Simulation summary

With RPBE, we obtain for Hf diffusion along the coincidence-site-lattice interface between Rh(111) and O-terminated α-quartz SiO2(0001) (matched at 13:4 surface cells, rotated by 13.9°, SiO2 strained by -1.5% and -1.5%) (remark: the same calculation in r2SCAN missed its lab check; an idealized interface; metastable, as the host can rebuild around the defect) an energy of the Hf_Rh–v_Rh pair above the most favourable Hf configuration there of 0.10 eV and a Hf interstitial(cy) energy relative to the Hf ground-state configuration there of 0.11 eV.